Computed values

* SnPbGe2 [Pmm2, no. 25]: MACE-MPA-0 (machine-learned potential) (remark: without LO-TO splitting) highest zone-center phonon 205 cm-1
* ordered In0.5Ga1.5O3 [R-3, no. 148], R-3-ordered, unlike-pair fraction 12%: PBE (remark: doubtful: it includes the strain energy of another functional's geometry) energy relative to the R3 order 2.698 meV/atom
* ZrSSe [P3m1, no. 156]: LDA volume 22.3 Å³/atom
* OsGe [P213, no. 198], biaxially strained by +1.6% in the (111) plane: PBEsol lattice constant a 4.920 Å, density 14.67 g/cm³, mean distance to the nearest neighbour 2.446 Å, shortest distance from Os to its first shell of neighbours 2.422 Å, longest distance from Os to its first shell of neighbours 2.504 Å, strain normal to the (111) plane -0.911 %
* willemite-II silicon nitride, biaxially strained by -1.5% in the (110) plane: PET-OMAD-S+D3(BJ) (machine-learned potential) energy relative to the unstrained cell 7.494 meV/atom, mean in-plane stress, positive in tension -8.583 GPa
* WS3 (tungsten trisulfide) [Pm-3m, no. 221]: LDA density 4.762 g/cm³, mean distance to the nearest neighbour 2.302 Å, lattice constant a 4.605 Å, mean distance from the S site to its 2 nearest neighbours 2.302 Å
* NbCu5 [R-3c, no. 167]: MACE-MPA-0 (machine-learned potential) elastic constant C44 27.01 GPa, Poisson's ratio (Hill average) 0.381, longitudinal speed of sound in a polycrystal 4.863 km/s, transverse speed of sound in a polycrystal 2.136 km/s, elastic Debye temperature 303.2 K
* NaBi [P4/mmm]: PET-MAD-S 1.6 (machine-learned potential) lowest optical phonon at the zone centre (negative if imaginary) 109.7 cm⁻¹
* ordered Ge0.25Si0.75 [R-3m, no. 166]: PBEsol lowest optical phonon at the zone centre (negative if imaginary) 32.82 cm⁻¹
* BaCl2 (barium chloride) [P-3m1, no. 164]: PBE+D3(BJ) calculated band gap 4.99 eV
* ordered Hf0.75Zr0.25C [Cmmm, no. 65]: PBEsol lattice constant a 6.536 Å, lattice constant b 9.242 Å, lattice constant c 3.269 Å, density 11.35 g/cm³, mean distance to the nearest neighbour 2.305 Å, shortest distance from Hf to its first shell of neighbours 2.299 Å
* Sb2S3, sheet, +1.6% uniaxial strain along a shortest lattice vector: PBE+D4 energy relative to the unstrained cell 1.556 meV/atom, uniaxial stress, positive in tension 1.173 N/m
* ordered GaP0.75As0.25 [P3m1, no. 156]: PW91 (remark: doubtful: it includes the strain energy of another functional's geometry) formation energy -0.38 eV/atom
* NbCrCSi [P4/mmm, no. 123]: MACE-MPA-0 (machine-learned potential) bulk modulus 125 GPa
* cubic BaTiO3 [Pm-3m], on the lattice of PbTiO3: SCAN calculated band gap 2.25 eV [measured: unstrained BaTiO3 (Pm-3m): band gap = 3.41 eV (thermal gap from high-temperature equilibrium conductivity (above 600 C), conductivity minimum vs PO2)]
* KAgV3O7 [Fmmm, no. 69]: r2SCAN magnetic moment 0.25 μB/atom